In the lab, In1 Sb1 (F-43m) shows a cohesive energy of 2.79 eV per atom (atomisation enthalpy). In the lab, In1 Sb1 (zinc blende, F-43m) shows a density of 5.789 g/cm³.
Q: What does r²SCAN give for tetragonal In1 Sb1 [P4/mmm, no. 123]?
A: The density ρ is 6.74 g cm⁻³, the E_coh is 2.54 eV atom⁻¹ and the DOS at E_F is 0.42 per eV per atom.

Q: What does r²SCAN give for orthorhombic Ge1 Hf1 Ir1 [Pnma, no. 62]?
A: The density ρ is 14.56 g cm⁻³, the energy above the lowest-energy combination of other phases is 25 meV/atom, the E_coh is 6.66 eV atom⁻¹ and the DOS at E_F is 0.42 per eV per atom.

Task: estimate the r²SCAN result for rhombohedral I1 O6 Ru1 [R-3, no. 148].
Answer: density ρ 5.99 g cm⁻³, energy above the lowest-energy combination of other phases 110 meV/atom and E_coh 3.52 eV atom⁻¹

Q: What does r²SCAN give for orthorhombic Bi1 Mg1 Na1 [Cmc2₁, no. 36]?
A: The density ρ is 5.09 g cm⁻³, the energy above the lowest-energy combination of other phases is 44 meV/atom and the E_coh is 2.18 eV atom⁻¹.